Task: estimate the PBE result for a neutral Li vacancy in LiZnP (F-43m) (24-atom cell) (remark: doubtful).
Answer: net spin magnetisation per cell 0.000 μB and highest spin magnetic moment among all atomic sites 0.000 μB

Q: What does PBEsol give for O incorporated on the N sublattice (ON) in AlBN2 (P-4m2) (6.25% O-doped, at a (001) biaxial strain of -1% (ordered structure's axes)) (remark: doubtful: the moment doesn't fit the electron count, so bands are partly filled on this k-mesh)?
A: The net spin magnetisation per cell is 0.594 μB and the highest spin magnetic moment among all atomic sites is 0.061 μB.